Computed values

orthorhombic BiInS3(001) (Pnma) by r2SCAN+rVV10 => valence band maximum below the vacuum level 6.18 eV
monoclinic Nb2ON2F (C2/m) by r²SCAN => formation enthalpy -1.93 eV atom⁻¹
orthorhombic HfZrAlSi (Amm2) by GGA-PBEsol => B0 135 GPa
monoclinic Rb5AlO4 (P21/c) by r²SCAN => calculated bandgap energy 2.06 eV
rhombohedral ZnIn (R-3m) by r2SCAN+rVV10 => rigidity modulus 22 GPa, Young's modulus E 59 GPa
MgBeH4 (I41/amd), (100) surface by r2SCAN+rVV10 => valence band maximum below the vacuum level 6.62 eV
tetragonal Na5Pr4Ge4O16F (I-4) by r2SCAN, at 300 K with vibrations => V(300 K) from r2SCAN with phonon contributions 14.23 Å3/atom
monoclinic GeSiB5(31-1) (C2) by r2SCAN+rVV10 (remark: may be polar) => γ_surf 2.48 J/m^2